Calculated properties

compound  space group  theory  result
tetragonal indium(III) phosphate  I4_1/amd, No. 141  DFT (PBEsol)  elastic Debye temperature 514.6 K
cubic Ca3 Mg1 N1  Pm-3m, No. 221  SOGGA  lowest optical phonon at the zone centre (negative if imaginary) 158.4 cm⁻¹